Simulation summary

Formula	Symmetry	Case	Theory	Remark	Result
low-density a-InGaZnO$_{4}$ model with ρ = 5.24 g·cm⁻³	-	Zn atom (neighbours O at 1.91, 1.93 and 2.08 Å; H at 1.61 Å; nearest metal Zn at 2.83 Å; 1.61 Å from the defect) at interstitial H (charge -1; as H on metal; nearest metals Zn at 1.6 Å, Zn at 1.7 Å, Ga at 3.0 Å, In at 3.1 Å and Zn at 3.1 Å)	HSE06 ΔSCF on r2SCAN geometries	not checked against measurements; a learned potential made the glass; usually not the lowest form at this charge; includes a lasting rearrangement of the glass; without the cell's charged background, about 0.2 eV higher per unit of positive charge	Zn 2p core-level binding energy shift relative to the Zn average in the defect-free film -0.47 eV
gas-phase oxidative addition Pt(acac)2 + H2O → PtH(acac)2(OH)	-	acac: acetylacetonate	transition-state theory with Eckart tunneling on ωB97M-V//ωB97X-D3(BJ)	this method missed its lab check on rates; may be far slower at low pressure	log10 of the ratio of reaction rate to collision rate at 100 °C in the high-pressure limit -31.6; log10 of the ratio of reaction rate to collision rate at 200 °C in the high-pressure limit -25.8; log10 of the ratio of reaction rate to collision rate at 300 °C in the high-pressure limit -22.0; log10 of the ratio of reaction rate to collision rate at 400 °C in the high-pressure limit -19.2
OH-terminated amorphous Al$_{2}$O$_{3}$ (7.2 OH nm⁻²)	-	reaction [C6H5N]H* + Hf(NMe2)4 → [C6H5N]Hf(NMe2)3* + HNMe2 (Hf(NMe2)4 = tetrakis(dimethylamido)hafnium) at a full inhibitor layer of aniline (bound by aniline + OH* → C6H6N* + H2O; 4.5 per nm²), 1.11 nm² cell, gas at 10 Pa	transition-state theory on ωB97M-V//r2SCAN+rVV10	not checked against measurements; from a constrained structure, not a true saddle; one patch of a glass that a learned potential made; the slab has a lower form; with estimated vibrations	Arrhenius activation energy of the reaction from the adsorbed state at 250 °C 4.85 eV; log k (base 10, k in s⁻¹) for the surface reaction from the adsorbed state at 250 °C -36.9; log10 of the reaction probability at 250 °C -49.1
hydrogen incorporated interstitially at a Σ = 5 symmetric tilt boundary ((210) boundary plane, [001] rotation axis) in NiAl with the CsCl structure	-	1.36 solute atoms per nm²	PBEsol	not checked against measurements	E$_{seg}$ (best site, relative to the matching site in bulk NiAl, negative if bound) -0.66 eV
gaseous (tert-butyl)arsine (AsH2(tBu))	-	C atom (bonded to 3 H and C; one of 3 alike), isolated molecule	PBEsol ΔSCF on r2SCAN+rVV10 geometries	its lab check passed, but lacked some of these elements	C 1s CEBE (vs. vacuum, calibrated to one measured line) 290.53 eV; C 1s CLS relative to C coordinated to 4 H in an isolated CH$_{4}$ molecule -0.31 eV
orthorhombic nickel germanide	Pnma	[100](010) slip, between atomic planes 1.72 Å apart, axes b < a < c	r2SCAN	-	magnitude of the slip vector 5.310 angstrom
interstitial O in amorphous In-Zn oxide (In:Zn = 1:3)	-	at a site where it rests at charge 0 as a peroxide ion, with O bonded to Zn at 1.94 Å, Zn at 2.09 Å, In at 2.42 Å, and O bonded to Zn at 2.01 Å, In at 2.16 Å, Zn at 2.50 Å	HSE06	a learned potential made the glass; not checked against measurements, and a related check on crystals missed; a single hole may be bound too weakly; one site in one model	(0/−) defect level below the bottom of the conduction band 0.11 eV; (−/2−) defect level below the bottom of the conduction band 0.60 eV; (0/−) defect level above the top of the valence band 1.86 eV; (−/2−) defect level above the top of the valence band 1.38 eV
β-silicon nitride	-	$\mathrm{Hf_{Si}}$ center, charge -1, spin 1/2, about Cs symmetry, nucleus: Si with 4 N at 1.67 to 1.77 Å, 2.95 Å from the atom with the most spin	DD-PBE0 on HSE06 geometries	the isotropic part lacks core polarization	isotropic HFCC of ²⁹Si -17.2 MHz; axial component b of the ²⁹Si hyperfine tensor (A∥ = a + 2b) -0.71 MHz
Al$_{0.67}$Sc$_{0.33}$N in the zinc blende structure with calcium occupying 18.8% of the cation sites and compensating vacancies at 6.25% of the nitrogen sites	-	stress-free, one quasi-random Al23Sc16Ca9N45 cell	r2SCAN+rVV10	-	effective coordination number of N 3.4; average bond distance of N to its bonded neighbors 1.976 angstrom
cleavage of the Ge–Si bond by aqueous OH⁻ in the GeH(OH)$_{2}$-SiH$_{3}$ cluster model of SiGe	-	3 further explicit waters, etchant at 1 mol/L, associative path	PBE0-D3(BJ)/SMD//B3LYP-D4	this method missed its lab check	ΔG$_{PC}$ relative to isolated reactants (T = 25 °C) -10.7 kJ mol⁻¹
wurtzite AlN	P63mc	B migration by the interstitial mechanism, path: the lowest for long-range travel within one plane, charge +3	PBEsol	not checked against measurements	ΔP$_{min}$, lowest principal value of the transition-state elastic dipole tensor less the orientational average of the ground-state one (P > 0 for expansion) -5.8 eV; intermediate principal component of the activation elastic dipole, saddle point minus orientation-averaged ground state (positive if it expands the crystal) 2.2 eV; largest principal value of the saddle-point elastic dipole tensor relative to the orientationally averaged ground-state dipole tensor (positive for lattice expansion) 11.3 eV
gas-phase dissociative ionization e⁻ + SiCl2(OMe2) → SiCl(OMe2)⁺ + Cl + 2 e⁻	-	-	r2SCAN-D4//ωB97X-D3(BJ)	not checked against measurements	thermodynamic threshold energy at 0 K 10.36 eV
the gas-phase dissociation GeMe2Br2⁻ → GeMeBr2⁻ + CH3	-	-	ωB97M-V//ωB97X-D3(BJ)	not checked against measurements	ΔE$_{diss}$(0 K) 1.22 eV
orthorhombic MoRhP (molybdenum rhodium phosphide)	Pnma	r2SCAN structure, axes b < a < c	r2SCAN with spin–orbit coupling + Boltzmann transport with a constant mean free path	not checked against measurements	three-axis average of the transverse orbital MR at a field-mean free path product of 100 T nm 2.5 %; three-axis average of the transverse orbital MR at a field-mean free path product of 1000 T nm 72 %; orbital Δρ$_{∥}$/ρ$_{0}$ averaged over three axes at Bℓ = 100 T·nm 0.75 %; orbital Δρ$_{∥}$/ρ$_{0}$ averaged over three axes at Bℓ = 1000 T·nm 18 %
gas-phase unimolecular decomposition of the CHFClBr cation to CHFBr + Cl⁺	-	-	ωB97M-V//ωB97X-D3(BJ)	not checked against measurements	ΔE$_{diss}$(0 K) 5.78 eV
amorphous In-Ga-Zn oxide (In:Ga:Zn = 2:1:1)	-	Zn atom (neighbours O at 1.89, 1.90 and 1.97 Å; nearest metal In at 2.97 Å; 1.92 Å from the defect) at an O vacancy (charge +1; the missing O was bonded to 3 In and 1 Zn; nearest metals Zn at 1.9 Å, In at 2.0 Å, In at 2.4 Å, In at 2.7 Å and Zn at 3.5 Å)	r2SCAN	a learned potential made the glass; this form is never the stable one in HSE06	s-channel spin population in the atom's projector augmented-wave sphere 0.010 electrons; p-projected spin density integrated over the atomic PAW sphere 0.026 electrons; d-projected spin population within the atomic PAW sphere 0.017 electrons